PBEsol on HSE06 geometries gives the tin–calcium complex (SnHf–CaHf) in baddeleyite-type HfO2 (charge -1, spin 1/2, about C1 symmetry, nucleus: Hf with 7 O at 2.04 to 2.21 Å, 3.14 Å from the atom with the most spin) (remark: this charge is never the stable one; the isotropic part lacks core polarization) a ¹⁷⁷Hf isotropic hyperfine parameter a_iso of -8.22 MHz and a ¹⁷⁷Hf dipolar HFC A_dip (A∥ = A_iso + 2A_dip) of -0.36 MHz.